Task: estimate the HSE06 ΔSCF on r2SCAN+rVV10 geometries result for an F atom (in C4F3; bonded to C; F-C 1.34 Å; one of 2 alike) of reacted hexafluorobutadiene (split into 3 × F (on Al) and C4F3 (on Al and N)) on bare, unpassivated (101̄0) AlN (at a coverage of 1.08/nm²) (remark: its lab check passed, but had no case like this; other products may be lower).
Answer: core-level F 1s binding energy (from the vacuum level of the adsorbate-free surface, calibrated to one measured line) 690.88 eV